Computed values

* adsorbed SiH3Cl on the Si-terminated (10-12) surface of TaSi2 at a preadsorbed Si coverage of 11.8 atoms nm⁻², slab cell with a surface area of 1.53 nm²: rev-vdW-DF2 adsorbate Si–H bond length 1.49 Å, adsorbate Si–Cl bond length 2.08 Å
* SiH3Cl on Si-terminated PtSi(011) (cell axes b < a < c) pre-covered with 6.3 Cl/nm², slab cell with a surface area of 1.58 nm²: rev-vdW-DF2 adsorbate Si–H bond length 1.49 Å, adsorbate Si–Cl bond length 2.08 Å
* SiH4 surface species on the silicon termination of C54-TiSi2(111) with C6H6 preadsorbed at an areal density of 1.7 nm⁻², slab cell with a surface area of 1.82 nm²: rev-vdW-DF2 (remark: a pose with a barely broken bond is lower; an adsorbed state may be short-lived) adsorbate Si–H bond length 1.49 Å